Computed values

W$_{2}$AgYO$_{8}$ in P$\bar{1}$ by r2SCAN -> main component V$_{zz}$ of the EFG tensor at Ag -11.9 ×10²¹ V/m², Ag-site field-gradient asymmetry parameter 0.87, main component V$_{zz}$ of the EFG tensor at Y 12.3 ×10²¹ V/m², Y-site field-gradient asymmetry parameter 0.16, main component V$_{zz}$ of the EFG tensor at W -28.2 ×10²¹ V/m², W-site field-gradient asymmetry parameter 0.60
SnLi$_{2}$P$_{2}$O$_{7}$ in P$\bar{1}$ by r2SCAN -> main component V$_{zz}$ of the EFG tensor at Sn -13.1 ×10²¹ V/m², Sn-site field-gradient asymmetry parameter 0.43
Au$_{5}$V in Cmmm by r2SCAN -> main component V$_{zz}$ of the EFG tensor at V 0.64 ×10²¹ V/m², V-site field-gradient asymmetry parameter 0.24, size of the V NMR quadrupolar coupling C$_{Q}$ 0.806 MHz, maximum vanadium nuclear quadrupole resonance (NQR) frequency 0.172 MHz
Hf2ZnIn in I4/mmm by r2SCAN -> main component V$_{zz}$ of the EFG tensor at Hf 14.3 ×10²¹ V/m², Hf-site field-gradient asymmetry parameter 0.00, size of the Hf NMR quadrupolar coupling C$_{Q}$ 1166 MHz, maximum hafnium nuclear quadrupole resonance (NQR) frequency 250 MHz, main component V$_{zz}$ of the EFG tensor at Zn -4.95 ×10²¹ V/m², Zn-site field-gradient asymmetry parameter 0.00
Na$_{2}$Cu$_{2}$P$_{2}$O$_{7}$F$_{2}$ in C2/c by r2SCAN+U -> main component V$_{zz}$ of the EFG tensor at Na -0.60 ×10²¹ V/m², Na-site field-gradient asymmetry parameter 0.83, size of the Na NMR quadrupolar coupling C$_{Q}$ 1.52 MHz, maximum sodium nuclear quadrupole resonance (NQR) frequency 0.844 MHz, main component V$_{zz}$ of the EFG tensor at Cu -20.2 ×10²¹ V/m², Cu-site field-gradient asymmetry parameter 0.30
TiYSb in P4/nmm by r2SCAN -> main component V$_{zz}$ of the EFG tensor at Sb 2.89 ×10²¹ V/m², Sb-site field-gradient asymmetry parameter 0.42, size of the Sb NMR quadrupolar coupling C$_{Q}$ 38.0 MHz, maximum antimony nuclear quadrupole resonance (NQR) frequency 11.0 MHz
Ga$_{2}$Co$_{5}$Ti in I4/mmm by r2SCAN -> main component V$_{zz}$ of the EFG tensor at Ti 1.21 ×10²¹ V/m², Ti-site field-gradient asymmetry parameter 0.00, size of the Ti NMR quadrupolar coupling C$_{Q}$ 7.25 MHz, maximum titanium nuclear quadrupole resonance (NQR) frequency 1.55 MHz, main component V$_{zz}$ of the EFG tensor at Ga -3.58 ×10²¹ V/m², Ga-site field-gradient asymmetry parameter 0.00
Ag$_{2}$Ba$_{8}$Ge in Cm by r2SCAN -> main component V$_{zz}$ of the EFG tensor at Ag -7.18 ×10²¹ V/m², Ag-site field-gradient asymmetry parameter 0.63, main component V$_{zz}$ of the EFG tensor at Ge 2.77 ×10²¹ V/m², Ge-site field-gradient asymmetry parameter 0.41, size of the Ge NMR quadrupolar coupling C$_{Q}$ 13.1 MHz, maximum germanium nuclear quadrupole resonance (NQR) frequency 2.16 MHz
indium orthovanadate (InVO$_{4}$) in I4$_{1}$/amd by r2SCAN -> main component V$_{zz}$ of the EFG tensor at In 12.7 ×10²¹ V/m², In-site field-gradient asymmetry parameter 0.00, size of the In NMR quadrupolar coupling C$_{Q}$ 236 MHz, maximum indium nuclear quadrupole resonance (NQR) frequency 39.4 MHz, main component V$_{zz}$ of the EFG tensor at V -1.20 ×10²¹ V/m², V-site field-gradient asymmetry parameter 0.00
Pu$_{2}$O$_{2}$CN$_{2}$ in P$\bar{3}$m1 by r2SCAN -> main component V$_{zz}$ of the EFG tensor at C -3.93 ×10²¹ V/m², C-site field-gradient asymmetry parameter 0.03, main component V$_{zz}$ of the EFG tensor at O -0.66 ×10²¹ V/m², O-site field-gradient asymmetry parameter 0.32, size of the O NMR quadrupolar coupling C$_{Q}$ 0.406 MHz, maximum oxygen nuclear quadrupole resonance (NQR) frequency 0.120 MHz
Rh$_{2}$Mg$_{2}$Ge in P4/mbm by r2SCAN -> main component V$_{zz}$ of the EFG tensor at Mg 1.84 ×10²¹ V/m², Mg-site field-gradient asymmetry parameter 0.56, size of the Mg NMR quadrupolar coupling C$_{Q}$ 8.87 MHz, maximum magnesium nuclear quadrupole resonance (NQR) frequency 2.52 MHz, main component V$_{zz}$ of the EFG tensor at Rh 3.90 ×10²¹ V/m², Rh-site field-gradient asymmetry parameter 0.58
TlNaK$_{2}$As$_{2}$ in Ibam by r2SCAN+rVV10 -> main component V$_{zz}$ of the EFG tensor at K -1.20 ×10²¹ V/m², K-site field-gradient asymmetry parameter 0.32, size of the K NMR quadrupolar coupling C$_{Q}$ 1.76 MHz, maximum potassium nuclear quadrupole resonance (NQR) frequency 0.893 MHz, main component V$_{zz}$ of the EFG tensor at Na 0.52 ×10²¹ V/m², Na-site field-gradient asymmetry parameter 0.52